ThSiSe [P4/nmm, no. 129] by r²SCAN => formation energy -1.3 eV/atom
BiPdTe [P3m1, no. 156] by vdW-DF-cx => formation energy -0.3 eV/atom
Mn2IrB2 [Cmmm] by r²SCAN => formation energy -0.4 eV/atom
CuBe$_2$P$_2$N$_5$ [Cmc2$_1$, no. 36] by r²SCAN => formation energy -0.8 eV/atom
ordered Sn$_{0.25}$Ge$_{0.5}$Si$_{0.25}$ [I-42d, no. 122] by r²SCAN => formation energy 0.0 eV/atom
CuPSe [Pnma] by HSEsol => formation energy -0.2 eV/atom
Na$_2$ZnH$_2$Te [Cmc2$_1$, no. 36] by r²SCAN+rVV10 => formation energy -0.5 eV/atom
Ti$_2$ON [P-62m, no. 189] by r²SCAN => formation energy -2.2 eV/atom
lead nickel vanadate [R-3, no. 148] by r²SCAN+U => formation energy -1.9 eV/atom
Cu3ScS3 [P63/mmc] by r²SCAN => formation energy -0.9 eV/atom
RbNdF$_4$ [R-3m, no. 166] by r²SCAN+U => formation energy -3.9 eV/atom
Ba$_3$Ge$_4$Se [I4/mcm, no. 140] by r²SCAN+rVV10 => formation energy -1.1 eV/atom